First-principles data

Calculations on polar orthorhombic HfO<sub>2</sub> with both Si substitution (6.25% of cation sites) and uncompensated O-site vacancies (3.12% of O sites) (stress-free boundary conditions, one quasirandom Hf<sub>30</sub>Si<sub>2</sub>O<sub>62</sub> simulation cell, whole-cell polarization switching that swaps polar and spacer layers) with HSE06 on r2SCAN+rVV10 geometries yield a calculated energy gap (at the transition state) of 2.56 eV.